Simulation summary

- NbN (space group No. 225), isotropic in-plane tensile strain, (100) orientation, out-of-plane lattice spacing optimized: r2SCAN meta-GGA (remark: in r2SCAN the structure is unstable, or nearly so, even before it's strained) dilatation (V − V0)/V0 at ε_biaxial = 12% 19.6 %, dilatation (V − V0)/V0 at ε_biaxial = 14% 23.1 %, dilatation (V − V0)/V0 at ε_biaxial = 16% 26.6 %, dilatation (V − V0)/V0 at ε_biaxial = 18% 30.2 %
- Zr at the Σ7 twist grain boundary on the (111) plane of fcc Cu, solute on the most highly compressed Cu site, 1.16 nm² of boundary per solute atom: r2SCAN meta-GGA (remark: this method missed its lab check) segregation energy from substitutional solution in bulk copper (negative when the solute is bound) -0.08 eV